Simulation summary

HfSnO4 (#15)
functional: SOGGA
remark: doubtful: it includes the strain energy of another functional's geometry
formation energy: -2.63 eV per atom

RuMo2Al (#40)
functional: OFR2
remark: doubtful: it includes the strain energy of another functional's geometry
formation energy: -0.20 eV per atom

Li2AlInSe4 (#82)
functional: LDA
formation energy: -0.96 eV per atom

LaCaAuAg (#216)
functional: r2SCAN+SOC
formation energy: -0.60 eV per atom

Hf4ZnGaN2 (#187)
functional: SOGGA11
formation energy: -1.12 eV per atom

In3Ga3Sb5As (#156)
functional: PET-OMat-S (machine-learned potential)
formation energy: -0.13 eV per atom

CaCu2Si2N (#139)
functional: LDA
remark: doubtful: it includes the strain energy of another functional's geometry
formation energy: -0.61 eV per atom

In4Al3As2Bi5 (R3m)
functional: OFR2
remark: doubtful: it includes the strain energy of another functional's geometry
formation energy: -0.06 eV per atom

CsBrI2 (#166)
functional: RPA@r2SCAN
formation energy: -1.08 eV per atom

ZrSc3In2Al2 (#107)
functional: MS-B86bl
formation energy: -0.45 eV per atom

CaZnAuAl (#36)
functional: optB88-vdW
remark: doubtful: it includes the strain energy of another functional's geometry
formation energy: -0.62 eV per atom

Au4GaAl3 (#123)
functional: AM05
remark: doubtful: it includes the strain energy of another functional's geometry
formation energy: -0.23 eV per atom

Hf2SnS4Te2 (Cm)
functional: vdW-DF-C09
remark: doubtful: it includes the strain energy of another functional's geometry
formation energy: -1.09 eV per atom

AuCu (#166)
functional: MACE-MPA-0 (machine-learned potential)
formation energy: 0.02 eV per atom
expt.: AuCu (phase not stated): formation enthalpy -4.46 kcal/mol (298.15 K)

Th4N4BrF3 (#107)
functional: PBEsol
formation energy: -2.52 eV per atom

MgCdZn2Se4 (#160)
functional: MACE-MPA-0 (machine-learned potential)
formation energy: -0.82 eV per atom

Os2B3 (#194)
functional: PET-OMat-S (machine-learned potential)
formation energy: -0.24 eV per atom

InAl4P3As2 (#44)
functional: r2SCAN+D4
formation energy: -0.61 eV per atom

LaHI2 (#194)
functional: rVV10
formation energy: -1.59 eV per atom

FeTaTe3 (#11)
functional: LDA
remark: doubtful: it includes the strain energy of another functional's geometry
formation energy: -0.14 eV per atom

KBaHf2O6 (#225)
functional: r2SCAN
remark: doubtful
formation energy: -3.17 eV per atom

SrCr2Sb2 (#164)
functional: PBEsol
formation energy: -0.02 eV per atom

SrMgGa2 (#160)
functional: r2SCAN
formation energy: -0.28 eV per atom

CsVOCl4 (#5)
functional: HSE06
formation energy: -1.73 eV per atom